Formula, Space group, Case, Method, Remark, Result, measured
lithium aluminide (LiAl), R-3m, "neutral aluminum vacancy (V_Al), 32-atom supercell at +2% equibiaxial strain parallel to (111), Li-rich growth conditions", PBEsol, -, E_f 0.61 eV, -
Ge2Sb2Se2TeS2, Cm, -, SevenNet-0 (machine-learned potential), -, volume 28.1 Å^3/atom, -
RuNi, P4/mmm, "(101) surface, thickness t = 10.5 Å", PBEsol, -, density of electronic states g(E) within roughly 0.2 eV on either side of the Fermi level 1.450 states/eV per atom, -
hexagonal tungsten disilicide, -, "neutral fluorine interstitial (F_i), 27-atom host supercell", r2SCAN, -, maximum atomic displacement in the host lattice 0.490 Å, -
CdMgTe2, I-42d, "(110) surface, thickness t = 4.6 Å", PBEsol, -, ionisation energy 5.68 eV, -
NaKSe, F-43m, "(110) surface, thickness t = 10.3 Å", HSE06@PBE, -, electron affinity 1.75 eV, -
AlInB3N5, Cm, -, HSE06@PBE, -, theoretical Eg 3.30 eV, -
SnSSe, P3m1, "bismuth substitutional on selenium (Bi_Se), 1-in-9 doping, with -1.2% equibiaxial strain parallel to (0001)", HSEsol, doubtful, total magnetization of the cell 1 Bohr magnetons, -
sodium yttrium sulfide (NaYS2), R-3m, "cadmium substitutional on sodium (Cd_Na), sublattice concentration 1/7", r2SCAN+rVV10, doubtful: it includes the strain energy of another functional's geometry, substitution energy 2.92 eV, -
GeSi3O8, Cmmm, -, HSE06, -, theoretical largest spacing between adjacent energy levels near the Fermi level 5.979 eV; theoretical HOMO-LUMO gap 5.979 eV, -
YLa3, P6_3/mmc, "(0001) surface, thickness t = 12.0 Å", optB86b-vdW, -, density of electronic states g(E) within roughly 0.2 eV on either side of the Fermi level 2.100 states/eV per atom, -
Cu2OSe, C2, -, LDA, -, density of electronic states g(E) within roughly 0.4 eV on either side of the Fermi level 0.385 states/eV per atom, -
PdRh, R-3m, "(10-11) surface, thickness t = 9.3 Å", PBEsol, -, density of electronic states g(E) within roughly 0.2 eV on either side of the Fermi level 1.768 states/eV per atom, -
NiGdSi, P4/nmm, -, PET-OMat-S (machine-learned potential), -, volume 18.1 Å^3/atom, -
SiGe7, Cm, "neutral germanium-on-silicon antisite defect (Ge_Si), 32-atom host supercell", GFN1-xTB (tight binding), -, density of electronic states g(E) within roughly 0.4 eV on either side of the Fermi level 0.087 states/eV per atom, -
SnGe7Si2, Cm, "phosphorus substitutional on germanium (P_Ge) (site 4 of 7), sublattice concentration 1/21", PBEsol, -, "unit-cell parameter a 6.991 Å; unit-cell edge length b 4.036 Å; c lattice constant 16.63 Å; ⟨dNN⟩ (dopant site, 4-fold coordination) 2.423 Å; relative change in volume per atom -0.319 %", -
Mg2ZnCd3O6, Cm, -, SevenNet-0 (machine-learned potential), -, volume 14.5 Å^3/atom, -
RbGaSeTe, Fmmm, -, rSCAN, -, theoretical Eg 1.43 eV, -
AuAgK2O4, P-1, -, PBEsol, -, bulk modulus 61 GPa, -
rock-salt tin selenide, -, "neutral selenium vacancy (V_Se), 32-atom supercell, Sn-rich conditions", PBE, doubtful, E_f 1.30 eV, -
Au3Cu, Pm-3m, "neutral Au vacancy, 32-atom cell, Au-rich", r2SCAN, -, E_f 0.64 eV, -
Cs2AgInBr2Cl4, I4/mmm, -, MACE-MPA-0 (machine-learned potential), -, E_f -1.44 eV/atom, -
TaMoCo2, Pmmm, "(110) surface, 8.6 Å film", PBEsol, -, work function φ 4.87 eV, -
TiHfS4, Pc, "(010) surface, thickness t = 17.9 Å", PBEsol, -, electron affinity 5.48 eV, -
Sn2SSe3, P2_1/m, "ultrathin sheet, 3L", r2SCAN, -, theoretical smallest valence-to-conduction band gap at the same k-point 1.196 eV, -
PtK2C2, P-3m1, "(11-20) surface, thickness t = 7.8 Å", PBE, -, theoretical Eg 0.38 eV, -
Zn2NCl, Pna21, -, MACE-MPA-0 (machine-learned potential), -, volume 17.7 Å^3/atom, -
PbHgTe2, P3m1, "sheet, 1 layer", r2SCAN+D3(BJ), -, ionisation energy 5.43 eV, -
GST124 (GeSb2Te4), R3m, "ultrathin sheet, layer number N = 1", rev-vdW-DF2, -, ⟨dNN⟩ 2.980 Å; out-of-plane distance between the outermost atoms 11.15 Å; unit-cell parameter a 4.233 Å, -
Ti2GeSi3, C2, "(100) surface, 8.4 Å film", r2SCAN, -, theoretical Eg 0.00 eV, -
Ga3ScC3, P-6m2, "(11-20) surface, thickness t = 5.1 Å", PET-MAD-S 1.6 (machine-learned potential), -, surface energy 0.85 J/m2, -
zinc-blende boron arsenide, -, "(110) surface, thickness t = 20.4 Å", LDA, -, theoretical Eg 0.36 eV, "BAs (cubic, F-43m): band gap 2.1 eV (single crystal, (110) face, approximate, interior of cleaved surface, p-type, possible tip-induced band bending, scanning tunnelling spectroscopy)"